{"compound": "MgHfBr₆", "space_group": "P3̄1c", "method": "r2SCAN+rVV10", "compression modulus [GPa]": 16}
{"compound": "LiTi₁₃Al₂₆", "space_group": "Pmmm", "method": "r²SCAN", "compression modulus [GPa]": 112}
{"compound": "Co₄Ge₃As", "space_group": "P1̄", "method": "r²SCAN", "compression modulus [GPa]": 160}
{"compound": "cadmium orthovanadate", "space_group": "P4₃32", "method": "r2SCAN+U", "compression modulus [GPa]": 99}